With LAK on r2SCAN geometries, we obtain for an O atom (bonded to 1 Ga and 3 Zn; 3.40 Å from the defect) at interstitial H (charge +1; as a hydroxyl; nearest metals Zn at 2.4 Å, Zn at 2.4 Å, Zn at 2.6 Å, Zn at 2.8 Å and Zn at 2.8 Å) in amorphous Ga-Zn oxide (Ga:Zn = 1:5) (remark: such values missed their lab check; a learned potential made the glass; includes a lasting rearrangement of the glass) a quadrupole coupling C_Q of ¹⁷O of 1.85 MHz.

Calculations on a B atom (bonded to 3 C, and to O of the surface) of intact adsorbed BMe3 on hydroxylated α-Al<sub>2</sub>O<sub>3</sub>(0001) termination with 15.3 μ-OH/nm² (0.73 nm⁻² coverage) with r2SCAN+rVV10 yield a shortest bond length B-C of 1.62 Å, a longest bond length B-C of 1.63 Å, a bond length B-O (to the surface) of 1.70 Å and a height above the adsorbate-free surface's top heavy atom of 2.0 Å.

With ωB97M-V, we obtain for the gas-phase reaction SiH2Br2 → SiHBr + HBr a magnitude of the transition state's imaginary frequency of 718 cm-1, a Si-H distance in the transition state (breaking bond) of 1.708 Å, a Si-Br distance in the transition state (breaking bond) of 2.721 Å and a Br-H distance in the transition state (forming bond) of 1.630 Å.

Calculations on cleavage of hydrogen from surface-bound AlH<sub>2</sub>, with AlH and H both staying adsorbed, on Al<sub>3</sub>Ti(110) terminated by aluminum with harmonic transition-state theory on r2SCAN+rVV10//rev-vdW-DF2 (remark: the same calculation in rev-vdW-DF2 missed its lab check on barriers) yield a log10 of the forward rate constant in s⁻¹ (200 °C) of 10.2, a log10 of the forward rate constant in s⁻¹ (300 °C) of 10.8, a log10 of the forward rate constant in s⁻¹ (400 °C) of 11.2 and a log10 of the backward rate constant in s⁻¹ (300 °C, per site at unit coverages) of 10.8.

With RPBE//rev-vdW-DF2, we obtain for N(CH<sub>3</sub>)<sub>2</sub> adlayer on the Mo(110) surface (in-plane cell area 1.12 nm²) (remark: a forced packing, past saturation) a mean formation energy per adsorbate (6.2 per nm², against CH4(g), NH3(g) and H2(g)) of 3.05 eV.

With HSE06 ΔSCF, we obtain for an Al atom (bonded to 4 O at 1.70 to 1.85 Å; 4.4 Å from the defect's centre; 1.2 Å into the amorphous Al2O3 from the interface) at interstitial H (charge +1; 0.4 Å into the amorphous Al2O3 from the interface) in a stack of amorphous Al2O3 on amorphous SiO2 (remark: atoms' shifts narrowly missed their lab check; one small model of the interface; the frozen core made Al's shifts 12% off in test molecules) a core-level Al 2p binding-energy shift (relative to the same atom without the defect) of 0.42 eV.

With scalar-relativistic Hartree-Fock, we obtain for an isolated pair of neutral Ga and Pt atoms (lowest electronic state found, relative to the separate atoms) (remark: not checked against measurements; lacks spin-orbit coupling, which matters here) an interaction energy (1 Å apart) of 188.2 eV, an interaction energy (1.1 Å apart) of 120.1 eV, an interaction energy (1.2 Å apart) of 75.83 eV, an interaction energy (1.3 Å apart) of 47.39 eV, an interaction energy (1.4 Å apart) of 29.22 eV and an interaction energy (1.5 Å apart) of 17.61 eV.

With DFT-PBEsol, we obtain for the band of the rock of CH3 bonded to O (4 modes per cell) at the reacting site after the step O-H* + Si(nPr)(OMe)3 → O-Si(nPr)(OMe)2* + MeOH on hydroxylated (101) face of α-cristobalite SiO<sub>2</sub> with 4.9 OH nm⁻² present as single silanols (in-plane cell area of 1.6 nm²) (remark: not checked against measurements; the product may have lower forms; rough, from few k-points) an infrared intensity (per cell, summed over both in-plane directions) of 110 km/mol.

With RPBE//rev-vdW-DF2, we obtain for the decomposition of chemisorbed or physisorbed N(CH<sub>3</sub>)<sub>2</sub> to surface-bound CH<sub>3</sub>NCH<sub>2</sub> and H on Co/Si-terminated CoSi(100) (remark: not checked against measurements) a reaction energy (each species adsorbed separately) of 0.37 eV.

With rev-vdW-DF2, we obtain for the reaction SiF2CH3* → SiFCH3* + F* on Ir(111) (remark: not checked against measurements) a reaction energy (each species adsorbed separately) of 1.05 eV.

Calculations on the oxidative addition CuI(g) + H<sub>2</sub>(g) → CuH<sub>2</sub>I(g) with ωB97M-V//ωB97X-D3(BJ) yield a Eckart tunneling factor at the highest transition state (100 °C, triplet path) of 3.3, a Eckart tunneling factor at the highest transition state (200 °C, triplet path) of 2, a Eckart tunneling factor at the highest transition state (300 °C, triplet path) of 1.6 and a Eckart tunneling factor at the highest transition state (400 °C, triplet path) of 1.4.

With ωB97M-V/SMD//B3LYP-D4, we obtain for the aqueous oxidation of the Si-Si bond of Si(OH)3-SiH3 (a cluster model of silicon) by H2O2 (1 further explicit water, etchant at 1 mol/L, multistep oxidation) (remark: this method missed its lab check) an electronic energy of the reactant complex relative to the separated reactants of -36.7 kJ/mol, an electronic energy of the first transition state relative to the separated reactants (Si-O forms and 2 H transfers) of 47.7 kJ/mol, an electronic energy of the intermediate relative to the separated reactants (adduct) of 1.5 kJ/mol, an electronic energy of the second transition state relative to the separated reactants (Si-O forms, Si-Si breaks, O-O breaks and H transfer) of 43.0 kJ/mol and an electronic energy of the product complex relative to the separated reactants of -594.7 kJ/mol.

Calculations on RuAl<sub>6</sub> in Cmcm with rev-vdW-DF2 (remark: has imaginary modes) yield a harmonic enthalpy of formation at 298 K of -0.315 eV/atom.

With r2SCAN+rVV10, we obtain for a Pca2_1 HfO<sub>2</sub> (010) slab in vacuum (6 cation layers) (polar axis along c, 1 H<sub>2</sub>O adsorbed on each surface per 26 Å² cell) (remark: not checked against measurements) an energy relative to the bulk monoclinic (P21/c) phase and free H2O at 0 K of 326.7 meV per cation and an energy of the crystal that it was cut from relative to the bulk monoclinic (P21/c) phase of 44.8 meV per cation.

Calculations on pseudomorphic W on Au(110) (2 monolayers) with r2SCAN+rVV10 yield a work function of 4.03 eV, a shortest distance from the first layer to substrate Au of 2.87 Å, a Bader charge per atom of the first layer of 0.42 e, a magnitude of the top layer's Hirshfeld spin moment per atom of 0.00 μB and a top layer's d-band centre relative to the Fermi level of 0.33 eV.

Calculations on oxygen vacancy with 2 incorporated hydrogen atoms near the interface of amorphous Al<sub>2</sub>O<sub>3</sub> on amorphous InGaZnO<sub>4</sub> (distance from interface 1 into the amorphous Al<sub>2</sub>O<sub>3</sub>: 1.2 Å) with DFT-HSE06 (remark: one site in one model; the passivant doesn't stay bonded at the defect) yield a net spin moment (charge state +4) of 0.00 μB.

With RPBE + Boltzmann transport, we obtain for YMgCu4 in F-43m (remark: the same calculation in r2SCAN missed its lab check) a phonon-limited resistivity at 295 K of 13.6 μΩ cm, a phonon-limited resistivity at 373 K of 17.7 μΩ cm and a phonon-limited resistivity at 673 K of 34.3 μΩ cm.

Calculations on the carbon-hydrogen pair (C<sub>Si</sub>–H<sub>i</sub>) in 4H-silicon carbide (4H polytype, charge 0, Cs symmetry, local vibrational mode: the highest of 5, mainly a stretch of C-H) with DFT-r2SCAN (remark: rough, as the stretch pulls hard on its neighbours) yield a harmonic wavenumber of 2815 cm-1, a harmonic wavenumber (D in place of the defect's H) of 2064 cm-1 and a harmonic wavenumber (¹³C in place of ¹²C at a C 1.10 Å from the defect's H) of 2807 cm-1.

With optB88-vdW//rev-vdW-DF2, we obtain for Rh2O3 in Pbcn (remark: not checked against measurements) a harmonic free energy of formation at 200 °C (from solid Rh and O2 gas at 1 bar) of -0.603 eV/atom, a harmonic free energy of formation at 300 °C (from solid Rh and O2 gas at 1 bar) of -0.544 eV/atom and a harmonic free energy of formation at 400 °C (from solid Rh and O2 gas at 1 bar) of -0.484 eV/atom.

Calculations on the gas-phase dissociative electron attachment e⁻ + HfMeCl2 → HfMeCl + Cl⁻ with CCSD(T)//ωB97X-D3(BJ) (remark: not checked against measurements; spin-contaminated) yield a thermochemical threshold energy at 0 K of 1.68 eV.

With r2SCAN + transition-state theory with r2SCAN vibrations, we obtain for hafnium disilicide in Cmcm (stoichiometric compound) (remark: this method missed its lab check on diffusion in compounds; a lower path may exist) a Arrhenius activation energy at 300 °C of the net-transport (not tracer) diffusivity of Hf (along b) of 6.27 eV, a log10 of the net-transport (not tracer) diffusivity of Hf in cm²/s at 100 °C (along b) of -84.0, a log10 of the net-transport (not tracer) diffusivity of Hf in cm²/s at 300 °C (along b) of -54.5, a log10 of the net-transport (not tracer) diffusivity of Hf in cm²/s at 400 °C (along b) of -46.3, a prefactor of the net-transport (not tracer) diffusivity of Hf (along b) of 4 cm²/s and an activation volume of the net-transport (not tracer) diffusivity of Hf (along b) of 1.10 atomic volumes.

Calculations on gaseous 1,3,5-C6H3F3 (name: 1,3,5-trifluorobenzene) with ωB97M-V//ωB97X-D3(BJ) yield a vertical ionization energy of 9.77 eV and an adiabatic ionization energy of 9.45 eV.

Calculations on the reaction O-H* + ZrCl4 → O-ZrCl3* + HCl (first ligand exchange) on Si(100)-2×1 slab with one OH on every dimer atom on one side of the row and one H on every dimer atom on the other (in-plane supercell area of 1.18 nm²) with transition-state theory on r2SCAN+rVV10 (remark: this method missed its lab check on barriers) yield a log10 of the rate constant of crossing the barrier in s⁻¹ (from the adsorbed state, 100 °C) of 5.0, a log10 of the rate constant of crossing the barrier in s⁻¹ (from the adsorbed state, 200 °C) of 6.7, a log10 of the rate constant of crossing the barrier in s⁻¹ (from the adsorbed state, 300 °C) of 7.7 and a log10 of the rate constant of crossing the barrier in s⁻¹ (from the adsorbed state, 400 °C) of 8.5.

Calculations on the reaction chain-C6* → 2 CCC* on Al/Ni-terminated NiAl(110) (chain-C6: a chain of bare carbon atoms) with rev-vdW-DF2 yield a C-C distance in the transition state (breaking bond) of 2.31 Å, a magnitude of the transition state's imaginary frequency (rigid slab) of 353 cm-1, a net Bader charge on the adsorbate in the transition state of -3.84 e and a zero-point correction to the forward barrier of -0.05 eV.

Calculations on tetragonal (P42/nmc) HfO<sub>2</sub> doped with 6.25 at.% Ti (cation basis) (epitaxially strained to the (111) plane of the polar phase at -3% biaxial strain, in its own lowest-energy orientation, single Hf<sub>30</sub>Ti<sub>2</sub>O<sub>64</sub> SQS) with r2SCAN+rVV10 (remark: not checked against measurements; the tetragonal cell is distorted, and is tetragonal only on average) yield a mean optical permittivity of 4.70.

With DFT-r2SCAN, we obtain for Se substituting for N at the I2 intrinsic stacking fault on (0001) in indium(III) nitride in P6<sub>3</sub>mc (in the q = +1 charge state) a Bader charge of Se (on the site nearest the fault plane) of -0.93 e, a distance from Se to its nearest atom (on the site nearest the fault plane) of 2.563 Å, a Bader charge of Se (far from the fault) of -0.95 e and a distance from Se to its nearest atom (far from the fault) of 2.563 Å.

With PBE0-D3(BJ) on r2SCAN+rVV10 geometries, we obtain for the reaction Si-O + HF → Si-F + H-O of one molecule with one Si-O bond in organosilicate glass (SiCOH) with two methyl groups to three Si (modelled as Si27C18O45H54) (at one 1.64 Å bond picked for a low product, with the attacked Si bonded to 3 O and 1 C, and the leaving O to 2 Si at an angle of 134° to the bond) (remark: not checked against measurements; the glass is a bond-switching model) an energy of the molecule beside the bond before it reacts (relative to the free gas and the empty glass) of -0.32 eV.

Calculations on the gas-phase dissociative electron attachment e⁻ + HfCl(OMe)3 → HfCl(OMe)2 + OCH3⁻ with B2GP-PLYP-D3(BJ)//ωB97X-D3(BJ) (remark: not checked against measurements) yield a thermochemical threshold energy at 0 K of 3.74 eV.

With DFT-r2SCAN, we obtain for an O atom (neighbours Ga at 1.89 Å (which has 4 O), Ga at 1.90 Å (5 O), In at 2.11 Å (5 O); 2.44 Å from the defect) at interstitial H (charge 0; as H on metal; nearest metals Ga at 2.1 Å, Ga at 2.5 Å, In at 2.5 Å, Ga at 2.6 Å and Ga at 3.1 Å) in amorphous In-Ga oxide (In:Ga = 1:2) (remark: a learned potential made the glass; this form is never the stable one in HSE06) a net s spin on the atom (in its PAW sphere) of 0.003 electrons and a net p spin on the atom (in its PAW sphere) of 0.060 electrons.

With RPBE//rev-vdW-DF2, we obtain for an IrAl(1 0 0) slab in Pm-3m (outer planes as cut: Ir/Al/Ir/Al at depths of 0.0/1.5/3.0/4.5 Å) (remark: not checked against measurements) a work function of 4.66 eV.

Calculations on one Rh atom on free-standing monolayer 1H-NbS2 with one S vacancy in the upper face with r2SCAN+rVV10 on rev-vdW-DF2 geometries (remark: not checked against measurements; noisy, as this method makes the sheet falsely magnetic) yield a barrier to pass through the sheet from its deepest site of 1.82 eV.

With B2GP-PLYP-D3(BJ)//ωB97X-D3(BJ), we obtain for the polar dissociation of an isolated SeOCl<sub>2</sub> molecule to SeCl<sub>2</sub>⁺ and O⁻ by electron impact (remark: not checked against measurements) a thermochemical threshold energy at 0 K of 11.49 eV.